| Compound | Symmetry | System | Method | Remark | Result |
|---|---|---|---|---|---|
| Ta₃W₂Mo | P3m1 | (112̄0) face, 4.6 Å slab | DFT (r2SCAN) | - | mean nearest-neighbour distance 2.619 Å; film thickness measured between the outermost atomic centers 2.340 Å; minimum distance between any two atoms 2.548 Å |
| V₃C | Pnma | (010) face, 16.4 Å slab | hybrid DFT (HSE06) | - | DOS within ~0.2 eV of EF 0.522 states/eV per atom |
| Hf₂SSe₃ | P2₁/m | 2D form, layer number N = 1 | r²SCAN+D3(BJ) | - | E_form -1.55 eV atom⁻¹ |
| Mn2CoAl2B2 | Cmmm | Fe substituting for Co, 1 in 5 | DFT-PBEsol | - | a-axis lattice constant 2.854 Å; lattice parameter b 16.60 Å; cell length c 2.817 Å; mean dopant–neighbour distance over the 8 closest atoms 2.424 Å; per-atom volume change ΔV/V0 -0.138 % |
| La3Ag3In | P-1 | - | DFT-PBEsol | doubtful: it relaxed to a cell whose proportions differ from the given one's by over 8% | volume 26.7 Å3/atom |
| Ta₄Nb₃V | P4/mmm | - | DFT (r2SCAN) | - | a-axis lattice constant 3.271 Å; cell length c 13.06 Å |
| HfSnS₂Se₂ | P3m1 | Pb-for-Sn substitution (Pb_Sn) (next to 6 Se), 1 of 8 replaced | HSE06+D3(BJ) | doubtful | calculated widest gap in the density of states around EF 0.484 eV |
| Mn₃Co | Fm3̄m | - | hybrid DFT (HSE06) | - | DOS within ~0.2 eV of EF 0.604 states/eV per atom; spin polarization around the Fermi energy -64.85 %; largest on-site spin moment 4.034 Bohr magnetons |
| Pt₄Pd₄Bi | I4/mmm | (110) face, 12.0 Å slab | HISS | doubtful: it includes the strain energy of another functional's geometry | surface energy per unit area 1.84 J/m^2 |
| RbVP₂S₇ | C2 | neutral native vanadium interstitial, 33 atoms/cell | DFT (r2SCAN) | - | net μ_spin per cell 5 Bohr magnetons; largest on-site spin moment 1.785 Bohr magnetons |
| YIr₂GaSi | P4/nmm | (100) face, 8.1 Å slab | hybrid DFT (HSE06) | - | work function 4.14 eV |
| In₆P₃As₂Sb | P1 | neutral P antisite on the As site (P_As) (site 1 of 2), 36 atoms/cell | DFT (r2SCAN) | - | average outward relaxation of the first-neighbor shell around the defect -0.062 Å; greatest distance moved by any host atom 0.066 Å |